| Crystal | Space group | Method | Electron mobility in the photodiode [cm²/Vs] | Photodiode hole mobility μh [cm²/Vs] |
|---|---|---|---|---|
| SrCu2O2 | I41/amd | AMSET (on r²SCAN's bands) | 9.9 | 2.7 |